compound, space group, case, theory, remark, ΔE_sub [eV]
stannite copper zinc tin selenide, -, "Cr_Cu center, substituted fraction x = 1/8", PET-OMat-S+D3(BJ) (machine-learned potential), -, 0.6
Ti4O5, I4/m, "In substituting for Ti, 1 in 16", PBEsol, -, 5.3
4H-germanium, P63/mmc, "Ir_Ge center (site 2 of 2), substituted fraction x = 1/32", PBEsol, -, 0.9
trigonal C4 Mo1 Nb1 Si2, P3m1, "Ta_Mo center, substituted fraction x = 1/4", MS-PBEl, doubtful: it includes the strain energy of another functional's geometry, -1.1